Calculated properties

Crystal, Case, Method, Remark, Transition level above valence band of amorphous ZrO2 (+1/0) [eV]
N-decorated O vacancy near the interface of amorphous ZrO₂ on amorphous Al₂O₃, "0.1 Å deep in a-Al₂O₃, measured from interface 1", r²SCAN, one site in one model; a metastable level in HSE06; the same calculation in HSE06 missed its lab check, 1.93